Computed values

Task: estimate the MACE-MPA-0 (machine-learned potential) result for MnFePtNi (P4mm) (-2.4% biaxial strain in the (110) plane, other dimensions held).
Answer: energy relative to the unstrained cell 21.84 meV/atom and mean in-plane stress, positive in tension -11.48 GPa

Task: estimate the DFT (PBE) result for AuGaTe2 (No. 166) (2 GPa).
Answer: density of states within about 0.2 eV of the Fermi level 0.501 states/eV per atom and mean Fermi velocity 8.435 10⁵ m/s

Q: What does r2SCAN+D3(BJ) give for WMo2ReS8 (No. 8) (under uniaxial strain of -1.5% in the [010] direction)?
A: The volume is 18 Å³ per atom.

Task: estimate the DFT (PBEsol) result for ordered Sn0.3Si0.7 (No. 119).
Answer: volume 24 Å³ per atom